We ran DFT-PBEsol on L12 TiPd3 (-1.2% uniaxial strain along [111]) and found that its density of states within about 0.2 eV of the Fermi energy is 0.551 states/eV per atom, its mean Fermi velocity ⟨vF⟩ is 2.099 10⁵ m/s, its elastic strain energy is 2.186 meV atom⁻¹ and its σ (uniaxial, tension positive) is -3.948 GPa.